Computed values

HSE06 on r2SCAN geometries predicts that an O atom (bonded to 2 In and 2 Ga; 3.97 Å from the defect) at an O vacancy (charge +2; the missing O was bonded to 3 In; nearest metals In at 2.3 Å, In at 2.5 Å, In at 2.7 Å, In at 3.2 Å and Ga at 3.5 Å) in melt-quenched amorphous InGaZnO$_{4}$ (quench rate 270 K/ps) (remark: such values missed their lab check; a learned potential made the glass) has a C_Q(¹⁷O) of -3.30 MHz.